Compound, Space group, Case, Method, Remark, Computed band gap [eV], experiment
(0 0 1) VCu2 surface, I4/mmm, 11.3 Å thick, HISS, -, 0.00, -
Ba2AuP, Fm-3m, -, HSE06, -, 1.03, -
(0001) Ir3Rh surface, P6_3/mmc, 6.6 Å thick, HSEsol, -, 0.00, -
(10-11) Ni2AgSn4 surface, R-3m, 10.9 Å thick, PBEsol, -, 0.00, -
HfZrS2Te2, C2/m, "2D sheet, 1L nanosheet", optB88-vdW, -, 0.00, -
CdHgZn2S3Se, Cm, -, TPSSh, -, 1.57, -
Ca2Ni2Zn, Immm, -, r2SCAN, -, 0.00, -
(0 1 0) CaZnAs surface, C2/m, 12.6 Å thick, PBEsol, -, 0.49, -
Pt3Ni4, Immm, -, r2SCAN, -, 0.00, -
AuHS, Aem2, "2D sheet, 3 layers thick", HSE12, -, 3.17, -
(11-20) YTlSSe surface, P6_3mc, 10.1 Å thick, HISS, -, 2.63, -
HfNbVMoO6, R3, -, PBEsol, doubtful, 0.00, -
MoRu2Al, P4/mmm, "(110) surface, 8.4 Å film", HSE06, -, 0.00, -
VCr4Al, P4/mmm, -, PBEsol+DMFT, -, 0.00, -
zinc-blende BaS, -, -, DD-r²SCANH, -, 4.61, BaS (Fm-3m): band gap = 4.0 eV
Zr2PtGa2, P4/mbm, "(100) surface, 9.7 Å film", HSE06, -, 0.00, -
Sc4CBiPb, Cmcm, -, r2SCAN, -, 0.00, -
Zr3Fe2Cu, P4/mmm, -, HSE06, -, 0.00, -
Au7Ag3, C2/m, -, r2SCAN, -, 0.00, -
PbCdSn2Te4, Imma, -, r2SCAN, -, 0.00, -
La2Sc2Ge2N, I4/mmm, -, BEEF-vdW, -, 0.00, -
ZrTiAg, -, "(100) surface slab, roughly 9 Å in thickness, outermost Ag sites occupied by Hg", HSE06, -, 0.00, -
(0001) Ti6Al2O surface, P-3m1, 13.9 Å thick, PBEsol, -, 0.00, -
(0 0 1) MgCu4P2 surface, P4_2/mnm, 5.6 Å thick, HSEsol, -, 0.00, -
CoAg, P-3m1, -, r²SCAN+rVV10, -, 0.00, -
(1 0 0) ZrTiAs surface, I4/mmm, 3.7 Å thick, LDA, -, 0.00, -
(0 1 0) NbW surface, Amm2, 9.6 Å thick, PBEsol, -, 0.00, -
SrZn3, Pmmn, -, LDA, -, 0.00, -
(0 1 0) SnSi6C surface, Cm, 3.6 Å thick, HSE06, -, 0.96, -
Sr3Zn6Ga3Pb2Ge, Fmm2, -, r2SCAN, -, 0.00, -
(0 0 1) Pd5Se2 surface, C2/c, 8.2 Å thick, optB88-vdW, -, 0.00, -
Mn2RuSn, F-43m, -, PBEsol, doubtful, 0.00, -